DFT results

Task: estimate the DFT-r2SCAN result for NbV5 (P-3m1) (+2% uniaxial strain along [0001]).
Answer: density of states within about 0.2 eV of the Fermi level 1.623 states/eV per atom, energy relative to the unstrained cell 2.002 meV/atom and uniaxial stress, positive in tension 1.654 GPa

Q: What does rev-vdW-DF2 give for Sn3S2Te4 (P3m1) (+1.5% uniaxial strain along [11-20])?
A: The density of states within about 0.2 eV of the Fermi level is 0.424 states/eV per atom and the uniaxial stress, positive in tension is 0.537 GPa.

Task: estimate the DFT (LDA) result for TiRuNiSi3 (R3m).
Answer: density of states within about 0.2 eV of the Fermi level 0.441 states/eV per atom

Q: What does DFT-PBEsol give for ordered Rb0.5Cs2.5As (No. 156)?
A: The density of states within about 0.2 eV of the Fermi level is 0.467 states/eV per atom, the shear modulus (Hill average) is 3.29 GPa, the Young's modulus (Hill average) is 8.97 GPa, the elastic constant C11 is 15.14 GPa, the elastic constant C12 is 11.87 GPa and the elastic constant C13 is 4.06 GPa.

Q: What does MS-B86bl give for epsilon-Cu3Sn (Pmmn)?
A: The density of states within about 0.2 eV of the Fermi level is 0.267 states/eV per atom.

Task: estimate the HISS result for Ga2IrLa (No. 63).
Answer: density of states within about 0.2 eV of the Fermi level 0.467 states/eV per atom

Q: What does DFT-r2SCAN give for Al3RhIr2Zr3 (No. 189)?
A: The density of states within about 0.2 eV of the Fermi level is 0.490 states/eV per atom.

Q: What does DFT (LDA) give for Hf5Bi4 (I4/m) (+1.6% biaxial strain in the (001) plane)?
A: The density of states within about 0.2 eV of the Fermi level is 0.944 states/eV per atom.